Calculated properties

pristine TiN(100), surface Ti atom (bonded to 5 N and H, and to Si of the adsorbate; 0.1 Å below the adsorbate-free surface's top heavy atom) beside the adsorbed product of the step SiH3(NiPr2) → SiH3* + NiPr2*, coverage 0.86 per nm² | RPBE ΔSCF on r2SCAN+rVV10 geometries (remark: its lab check passed, but had no case like this; the product may have lower forms) | titanium 2p3/2 core-electron binding energy shift (ΔCEBE) from the same level in the substrate 0.10 eV
OH-terminated anatase TiO2(001) (4.7 terminal OH nm⁻²), surface Ti atom (bonded to 5 O, and to N of the adsorbate; 1.6 Å below the adsorbate-free surface's top heavy atom) beside intact adsorbed benzotriazole, coverage 0.78 per nm² | PBEsol ΔSCF on r2SCAN+rVV10 geometries (remark: its lab check passed, but had no case like this; the real surface's full reconstruction is left out; less sure for a transition metal in a compound) | titanium 2p3/2 core-electron binding energy shift (ΔCEBE) from the same level in the substrate 0.01 eV